{"compound": "MgO8W2Zn", "space_group": "P2", "system": "nitrogen atom occupying an oxygen lattice site (site 3 of 4), 1 out of 16", "method": "HSE06@PBE", "theoretical widest gap in the density of states around E_F [eV]": 2.367, "theoretical occupied-unoccupied gap [eV]": 1.868, "total spin magnetic moment of the cell [μ_B]": 1, "maximum local spin moment [μ_B]": 0.243}
{"compound": "CsBiF6", "space_group": "R-3", "system": "(11-20) surface, 4.1 Å film", "method": "HSE06@PBE", "E_vac − E_CBM [eV]": 5.92}
{"compound": "B6Y", "space_group": "Pm-3m", "system": "carbon atom occupying a boron lattice site, doped with 4.17% carbon", "method": "DFT-PBEsol", "density of electronic states g(E) within roughly 0.4 eV on either side of the Fermi level [states/eV per atom]": 0.128}
{"compound": "ordered Hf0.5Ti0.5Si2", "space_group": "F222", "system": "(110) surface plane, 4.3-Å-thick slab", "method": "DFT-r2SCAN", "work function [eV]": 3.60}
{"compound": "delta-AuSn", "system": "lead atom occupying a tin lattice site, 1 out of 16", "method": "DFT (LDA)", "energy of substitution [eV]": 0.27}
{"compound": "NiSi2Zr", "space_group": "Pmn2_1", "system": "(100) surface plane, 7.7-Å-thick slab", "method": "DFT-PBE", "average nearest-neighbour interatomic distance [Å]": 2.433, "slab thickness between the outermost nuclei [Å]": 6.086, "shortest interatomic distance [Å]": 2.305}
{"compound": "CrHO2", "space_group": "Pm", "system": "neutral hydrogen self-interstitial, 32-site supercell, all Δμ = 0 relative to the elemental phases", "method": "DFT-PBEsol", "defect formation enthalpy ΔH_f [eV]": 1.91}
{"compound": "GaS", "space_group": "P6_3mc", "system": "neutral gallium-site vacancy (site 2 of 4), 48-atom supercell", "method": "PBE+D3(BJ)", "remark": "doubtful", "total spin magnetic moment of the cell [μ_B]": 0.119, "maximum local spin moment [μ_B]": 0.007}